Calculated properties

Formula  Case  Theory  Remark  r(In–Se) at the 4-coordinate In site [Å]  r(In–Te) at the 4-coordinate In site [Å]  r(In–Te) at the 6-coordinate In site [Å]  r(In–Se) at the 6-coordinate In site [Å]
1L In2SeTe2 (α-In2Se3 prototype, bottom→top Te-In-Se-In-Te)  polar starting point (bottom metal in tetrahedra, top metal in octahedra), relaxed  r2SCAN+rVV10  not checked against measurements  2.52  2.83  2.87  2.94